Computed values

a free-standing (10-10) film of 6 cation layers cut from wurtzite (P63mc) ZnO, 2×1 cell, bare, doped with 1 In for Zn and 1 N for O per 34 Å² cell, dopants in the middle layers; r2SCAN on r2SCAN+rVV10 geometries (remark: not checked against measurements); solution energy (taking up bixbyite In2O3 and NH3 and giving off wurtzite ZnO and H2O) 2.174 eV per In; magnitude of the change on doping in the vacuum-level step 0.01 eV
a free-standing (001) film of 6 cation layers cut from polar orthorhombic (Pca21) ZrO2, polar axis c, 1×2 cell, with 2 × (OH⁻ added on the positive face and H⁺ added on the negative face), doped with 2 In for Zr and 1 O vacancy per 53 Å² cell, dopants in the outermost cation layer at the polarization's positive face; r2SCAN on r2SCAN+rVV10 geometries (remark: not checked against measurements; includes a lasting rearrangement of the host); solution energy (taking up bixbyite In2O3 and giving off monoclinic ZrO2) 0.075 eV per In